{"compound": "GeSe₆Sn₄", "space_group": "C2/m", "method": "AM05", "remark": "doubtful: it includes the strain energy of another functional's geometry", "E_mix (ref. Sn₅Se₆ and Ge₅Se₆, both C2/m) [meV/atom]": 4.352}